crystal  symmetry  case  method  remark  result
tetragonal CeRh₂Sn₂ (100)  #129  thickness t = 4.4 Å  PET-OMat-S (machine-learned potential)  -  surface energy 0.61 J/m2
tetragonal FeBi₂  #140  -  WC  doubtful: it includes the strain energy of another functional's geometry  energy of formation 0.34 eV/atom